DFT results

GaAl<sub>2</sub>Zn<sub>3</sub>Au<sub>3</sub>Ti<sub>3</sub> (space group P-1, no. 2) | r2SCAN | electronic DOS in a window of about ±0.4 eV centered on the Fermi energy: 0.550 states/eV per atom
Pb<sub>2</sub>BaTe<sub>3</sub> (space group P-3m1, no. 164) | SCAN | computed E<sub>g</sub> (direct): 1.321 eV
RuTa (space group P4/mmm, no. 123), biaxially strained by +1% in the (100) plane | PBEsol | electronic DOS in a window of about ±0.2 eV centered on the Fermi energy: 1.007 states/eV per atom | mean magnitude of the group velocity on the Fermi surface: 4.913 10⁵ m/s | E(ε) − E(0): 3.285 meV atom⁻¹ | average in-plane stress (σ<sub>xx</sub> + σ<sub>yy</sub>)/2 (tensile > 0): 3.818 GPa
Zn<sub>3</sub>MnSr (space group Pm-3m, no. 221) | HSE06 (remark: not the ground state) | computed band-gap energy: 0.00 eV
Pt<sub>3</sub>Pd<sub>2</sub>Co<sub>4</sub>Fe (space group Pmm2, no. 25), P = 10 GPa | PBEsol | unit cell dimension a: 2.619 angstrom | unit-cell parameter b: 3.619 angstrom | cell parameter along the c axis: 13.11 angstrom | ρ<sub>calc</sub>: 14.56 g/cm^3 | mean nearest-neighbor separation: 2.584 angstrom | shortest Fe–neighbor distance in the first coordination shell: 2.598 angstrom
SbSc<sub>3</sub>S<sub>4</sub>Te<sub>2</sub> (space group Cm, no. 8) | PET-MAD-S 1.6 (machine-learned potential) | E<sub>f</sub>: -1.33 eV/atom
Na4Li4HfTiO8 (space group P-1) | HSE06 | computed E<sub>g</sub> (direct): 4.524 eV
Sn<sub>2</sub>PdCu<sub>3</sub>Ag<sub>2</sub> (space group Pm, no. 6) | PBEsol | electronic DOS in a window of about ±0.2 eV centered on the Fermi energy: 0.316 states/eV per atom
LuSbO<sub>4</sub> (space group I4<sub>1</sub>/amd, no. 141) | LDA (VWN) | computed E<sub>g</sub> (direct): 2.292 eV
HfAuCuIn (space group F-43m) | MS2 | electronic DOS in a window of about ±0.2 eV centered on the Fermi energy: 0.335 states/eV per atom
In<sub>8</sub>Ag (space group I4/mmm, no. 139), P = 6 GPa | PBEsol | volume per atom: 22.0 A^3/atom
NiCaF<sub>6</sub> (space group R-3, no. 148), biaxially strained by +3.6% in the (11-20) plane | HSE06 | computed E<sub>g</sub> (direct): 4.332 eV | median of the optical transition energies: 6.915 eV | E(ε) − E(0): 4.539 meV atom⁻¹ | average in-plane stress (σ<sub>xx</sub> + σ<sub>yy</sub>)/2 (tensile > 0): 1.913 GPa
TaGeW2Si2 (space group Amm2), at 10 GPa | HSEsol | computed band-gap energy: 0.00 eV
HgZrMg (space group P4/nmm, no. 129), with the lattice vectors of MgZrZn | HSE06 | electronic DOS in a window of about ±0.2 eV centered on the Fermi energy: 0.433 states/eV per atom
CoZnSe<sub>2</sub> (space group P-4m2, no. 115) | rVV10 | largest local magnetic moment (spin contribution): 1.930 μB
Sn<sub>2</sub>Sb<sub>2</sub>Te<sub>3</sub>S<sub>2</sub> (space group Cm, no. 8), biaxially strained by -1.5% in the (100) plane | LDA | volume per atom: 28.3 A^3/atom